First-principles data

* a-Ga-Zn-O (cation ratio Ga:Zn = 1:1), O atom (bonded to 1 Ga and 3 Zn at 1.85 to 2.38 Å), defect-free, melt-quenched sample 8: HSE06 on r2SCAN geometries (remark: such values missed their lab check; a learned potential made the glass; the sign means little, as η is near 1) NQCC C_Q for ¹⁷O 2.36 MHz
* a-In-Ga-O (cation ratio In:Ga = 1:5), O atom (bonded to 1 In and 2 Ga at 1.83 to 2.13 Å), defect-free, melt-quenched sample 5: DFT (r2SCAN) (remark: such values missed their lab check; a learned potential made the glass) NQCC C_Q for ¹⁷O 5.08 MHz, quadrupolar asymmetry 0.82
* amorphous In-Ga-Zn oxide (In:Ga:Zn = 1:4:1), O atom (bonded to 1 In and 2 Ga at 1.87 to 2.12 Å), defect-free, quenched sample 6: HSE06 on r2SCAN geometries (remark: such values missed their lab check; a learned potential made the glass) NQCC C_Q for ¹⁷O 5.01 MHz
* a-In-Ga-O (cation ratio In:Ga = 2:1), O atom (bonded to 3 In; 2.74 Å from the defect) at an O vacancy holding two H (charge +2; as one H on metal and a hydroxyl; the missing O was bonded to 2 In and 1 Ga; nearest metals Ga at 1.9 Å, In at 2.2 Å, In at 2.2 Å, In at 3.4 Å and In at 3.7 Å): DFT (r2SCAN) (remark: such values missed their lab check; a learned potential made the glass) NQCC C_Q for ¹⁷O 2.62 MHz, quadrupolar asymmetry 0.49
* amorphous Ga-Zn oxide (Ga:Zn = 5:1), O atom (bonded to 3 Ga; 2.79 Å from the defect) at interstitial H (charge -1; as a hydroxyl; nearest metals Zn at 2.2 Å, Ga at 2.6 Å, Ga at 2.7 Å, Ga at 2.8 Å and Ga at 2.9 Å): HSE06 on r2SCAN geometries (remark: such values missed their lab check; a learned potential made the glass; metals trap two of the electrons; includes a lasting rearrangement of the glass) NQCC C_Q for ¹⁷O 4.86 MHz
* amorphous 2:3:1 indium-gallium-zinc oxide, O atom (bonded to 3 Ga; 3.57 Å from the defect) at an O vacancy (charge 0; the missing O was bonded to 2 In and 2 Ga; nearest metals In at 1.9 Å, Ga at 1.9 Å, Ga at 2.4 Å, In at 2.4 Å and In at 3.6 Å): DFT (r2SCAN) (remark: such values missed their lab check; a learned potential made the glass) NQCC C_Q for ¹⁷O 4.36 MHz, quadrupolar asymmetry 0.53
* amorphous Ga-Zn oxide (Ga:Zn = 2:1), O atom (bonded to 1 Ga and 2 Zn; 3.83 Å from the defect) at interstitial H (charge -1; as a hydroxyl; nearest metals Ga at 2.4 Å, Zn at 2.7 Å, Ga at 2.7 Å, Ga at 3.0 Å and Zn at 3.1 Å): DFT (r2SCAN) (remark: such values missed their lab check; a learned potential made the glass; metals trap two of the electrons; the sign means little, as η is near 1) NQCC C_Q for ¹⁷O -4.73 MHz, quadrupolar asymmetry 0.91
* amorphous 3:2:1 indium-gallium-zinc oxide, O atom (bonded to 2 In and 2 Ga at 2.04 to 2.23 Å), defect-free, melt-quenched sample 7: DFT (r2SCAN) (remark: such values missed their lab check; a learned potential made the glass) NQCC C_Q for ¹⁷O -2.23 MHz, quadrupolar asymmetry 0.52